Formula  Space group  System  Method  Remark  Defect formation energy [eV]
Sr2Au4GaAl3  P-4m2  neutral Sr vacancy, 30-atom cell, from the pure elements  rSCAN  doubtful: it includes the strain energy of another functional's geometry  3.38